wurtzite GaN (P63mc), -1.2% uniaxial strain along [1-100] by SOGGA11 -> elastic strain energy 1.374 meV/atom, σ_uniaxial (tensile > 0) -3.149 GPa
CdHgC4N4SeS3 (P1) by DFT (r2SCAN) -> mean electronic dielectric constant ε∞ 3.450, directionally averaged long-wavelength refractive index 1.857
Ti2PdB2 (Cmmm) by DFT (PBEsol) -> formation energy -0.9 eV per atom
ZrTi2B6 (R-3m) by PET-OMat-S (machine-learned potential) -> frequency of the lowest Γ-point optical mode (negative values denote imaginary frequencies) 274.9 cm⁻¹